r2SCAN + T-matrix and Boltzmann transport run on BN [F-43m], interstitial Na, charge +1, no free-carrier scattering, 1e20 defects/cm³ (remark: this method missed its lab check on dopants that give free carriers; the defect's scattering is probably a little low) finished: lattice thermal conductivity at 300 K (with only the defect's force-constant change, as if it had no mass) = 345 W/(m K)
r2SCAN+rVV10 run on InP(110) + 5.4 Cl/nm² (adsorbed on the bare surface), simulation cell with a 1.47 nm² cross-section parallel to the surface (remark: a rebuilt layer, which a real surface needn't reach; from a provisional projection) finished: mean ICOHP of the intact back bonds to P before the modification (lifted surface In bonded to 2 Cl of the added atoms) = -5.07 eV, mean ICOHP of the intact back bonds to P after the modification (lifted surface In bonded to 2 Cl of the added atoms) = -3.58 eV
PBE0-D3(BJ)//ωB97X-D3(BJ) run on the gas-phase ion-pair formation e⁻ + Sc(vinyl)Cl2 → Sc(vinyl)Cl⁺ + Cl⁻ + e⁻ (remark: not checked against measurements) finished: thermochemical threshold energy at 0 K = 8.00 eV
harmonic transition-state theory on optB88-vdW//rev-vdW-DF2 run on surface reaction CHCHCHCO_ads → CCHCHCO_ads + H_ads on single-crystal Ru(0001) (remark: the same calculation in rev-vdW-DF2 missed its lab check on barriers) finished: log10 of the forward rate constant in s⁻¹ (200 °C) = 11.1, log10 of the forward rate constant in s⁻¹ (300 °C) = 11.5, log10 of the forward rate constant in s⁻¹ (400 °C) = 11.8, log10 of the backward rate constant in s⁻¹ (300 °C, per site at unit coverages) = 7.8
HISS run on an N dangling bond (backed by two Si and one Al) near the interface of Si3N4 on the polar faces of Al0.25Ga0.75N, 1.2 Å into the amorphous Si3N4 from interface 1, the metal face, (0001), of Al0.25Ga0.75N against Si3N4, total charge 0, reaction: N-H + H′2 → N-H′ + HH′ (remark: one path at one site in one model; an end point may not be fully relaxed; not checked against measurements) finished: energy of the initial state relative to the neutral passivated site alone and H2 in the gas = 1.28 eV
HSE06 (relaxed in HSE06) run on an O vacancy holding one H in amorphous In-Ga-Zn oxide (In:Ga:Zn = 1:4:1) (remark: a learned potential made the glass; not checked against measurements) finished: standard deviation over sites of the reaction energy per H of filling the vacancy from H2 gas (charge 0 when empty and +1 when filled, Fermi level at the conduction band minimum) = 0.38 eV, standard deviation over sites of the reaction energy per H of filling the vacancy from H2 gas (charge +2 when empty and +1 when filled, Fermi level at the conduction band minimum) = 0.41 eV
HSE06 run on gallium mononitride, Na substitutional on Ga, charge +1, spin 3/2, about C3v symmetry, nucleus: Ga with 4 N at 1.92 to 1.96 Å, 1.96 Å from the atom with the most spin, mean of 3 alike (remark: the isotropic part lacks core polarization) finished: principal ⁶⁹Ga hyperfine value (smallest in size) = -29.2 MHz, principal ⁶⁹Ga hyperfine value (middle in size) = -31.7 MHz, principal ⁶⁹Ga hyperfine value (largest in size) = -32.4 MHz
rev-vdW-DF2 run on hydroxyl-covered (0001) face of alpha-Al2O3 with 15.3 bridged OH groups/nm², band of the bend of OH bonded to two Al and Hf (mixed with the symmetric Hf-O stretch of O bonded to two Al and Hf; the 2nd highest in wavenumber of 3 such; 2 modes per cell) at the reacting site after the step O-H* + O-HfCl3* → (O)2HfCl2* + HCl (earlier: HfCl4 binds at O-H and loses Cl as HCl), cell covering 1.4 square nanometres (remark: such values missed their lab check in r2SCAN+rVV10; the product may have lower forms) finished: harmonic wavenumber (intensity-weighted mean) = 858 cm-1
harmonic transition-state theory on RPBE//rev-vdW-DF2 run on dissociation of SiHI* into SiI* and H* on Si-terminated hexagonal MoSi2(10-11) (remark: the surface itself rearranges; no saddle was found on the path) finished: log10 of the forward rate constant in s⁻¹ (200 °C) = 13.0, log10 of the forward rate constant in s⁻¹ (300 °C) = 13.1, log10 of the forward rate constant in s⁻¹ (400 °C) = 13.1
LC-ωPBE-D3(BJ)/SMD//B3LYP-D4 run on H2O2-induced oxidation in water of the Ge–Sn linkage in a GeF3–SnH3 cluster representing GeSn, multistep oxidation in 1 M etchant with 3 extra explicit solvent waters (remark: this method missed its lab check; the change with temperature is unreliable) finished: log10 of the Eyring rate per bond in s⁻¹ (80 °C, 1 mol/L of etchant) = -7.3
r2SCAN+rVV10 run on antipolar orthorhombic Pbca HfO2, polar-phase (001) in-plane lattice, ε_∥ = 0%, this phase in its lowest-energy epitaxial orientation (remark: not checked against measurements) finished: energy relative to the polar Pca21 film = -18.6 meV per formula unit
transition-state theory on r2SCAN+rVV10 run on alpha-cristobalite SiO2(101) with 4.9 surface NH2 sites/nm², reaction N-H* + SiMe3(NMe2) → N-SiMe3* + HNMe2 (SiMe3(NMe2) = (dimethylamino)trimethylsilane), 1.63 nm² slab cell, gas phase at 10 Pa (remark: this method missed its lab check on sticking probabilities; the slab has a lower form; the surface is metastable, as it has a lower form) finished: Arrhenius activation energy of the reaction from the adsorbed state (250 °C) = 1.30 eV, log10 of the prefactor of the reaction from the adsorbed state in s⁻¹ (250 °C) = 10.5, log10 of the rate constant of the reaction from the adsorbed state in s⁻¹ (250 °C) = -2.0, log10 of the reverse rate constant in s⁻¹ (250 °C) = -3.7, log10 of the reaction probability per collision (250 °C) = -13.9
scalar-relativistic r2SCAN run on an isolated pair of neutral He atoms, lowest electronic state found, spin-unrestricted finished: net number of unpaired spins (0.05 Å apart) = 0.00, net number of unpaired spins (0.07 Å apart) = 0.00, net number of unpaired spins (0.25 Å apart) = 2, net number of unpaired spins (0.3 Å apart) = 2, net number of unpaired spins (0.4 Å apart) = 0.00, net number of unpaired spins (0.45 Å apart) = 0.00
scalar-relativistic PBE0 run on neutral Pd atom interacting with a neutral Au atom in vacuum, lowest-energy state found, with respect to the isolated atoms (remark: not checked against measurements) finished: interaction energy (1.5 Å apart) = 30.53 eV, interaction energy (1.6 Å apart) = 18.99 eV, interaction energy (1.8 Å apart) = 6.366 eV, interaction energy (2 Å apart) = 1.072 eV, interaction energy (2.2 Å apart) = -0.952 eV, interaction energy (2.4 Å apart) = -1.551 eV
PBEsol ΔSCF on r2SCAN+rVV10 geometries run on clean MgO(100) surface, C atom (bonded to 2 O, and to O of the surface) of intact adsorbed CO2, adsorbed at a surface density of 0.71 × 10¹⁴ per cm² (remark: less sure, as electrons probably drifted into a level that the hole pulls down) finished: core-level C 1s binding energy (from the vacuum level of the adsorbate-free surface, calibrated to one measured line) = 293.66 eV
ωB97M-V/SMD//B3LYP-D4 with no outer waters run on aqueous [TiO(NO3)(OH)(H2O)3], distorted octahedral, singlet, ligand bound by 1 O; ligand, in any protonation state: nitrate finished: intrinsic atomic orbital charge on Ti = 1.39 e, intrinsic atomic orbital charge on the NO3 ligand = -0.75 e, mean intrinsic atomic orbital charge per water ligand = 0.15 e, intrinsic atomic orbital charge on the oxo ligand = -0.67 e, intrinsic atomic orbital charge on the hydroxide ligand = -0.42 e, intrinsic atomic orbital charge on the most positive H = 0.447 e